crystal  symmetry  functional  bulk modulus [GPa]
V8FeCu7O32  No. 8  r2SCAN+U+rVV10  110
LiSn3  I4/mmm  r2SCAN+rVV10  48
IrTh3Te2  No. 12  r2SCAN+rVV10  71
ordered Hf2Ga0.5Al0.5C  No. 187  r2SCAN  147
Pu2Si3  No. 63  r2SCAN  88
ZrNdSb  No. 139  PBEsol  85
Ba2MgMoO6  Fm-3m  r2SCAN+rVV10  140
InRuSc2  No. 123  PBEsol  103
TiNdGe  No. 129  r2SCAN  79
TlBe15Ge16P32  No. 81  r2SCAN  89
trigonal hafnium molybdate  No. 163  r2SCAN+U  22
Zn2Li2TeO6  No. 12  r2SCAN  90